Calculated properties

- Cs₂PuBr₅Cl in Cm: PET-OMat-S (machine-learned potential) bulk modulus 7 GPa
- Hf2Ta2C3N in Pmmm: r2SCAN formation enthalpy -1.11 eV/atom
- Tl₂AsBi in I4̄2d: HLE17 average DOS within approximately ±0.2 eV of the Fermi level 0.132 states/eV per atom
- TiPt₂Al in Fm3̄m, at the lattice parameters of TiCu₂Al: PET-OMAD-S (machine-learned potential) lowest q = 0 optical phonon frequency ν_opt (minus sign if imaginary) 65.48 cm-1
- Rb₂CdZrO₄ in I4̄: LDA mean atomic volume 18.8 Å^3/atom
- HfMo₂PtS₈ in C2/m: PBEsol lowest q = 0 optical phonon frequency ν_opt (minus sign if imaginary) -49.36 cm-1
- Pd₄Ag₃ in I4/mmm, at the lattice parameters of Au₄Ag₃: r2SCAN (remark: without LO-TO splitting) top zone-centre optical mode 156 cm-1
- SnC in P4₂/mnm: rev-vdW-DF2 (remark: without LO-TO splitting) top zone-centre optical mode 674 cm-1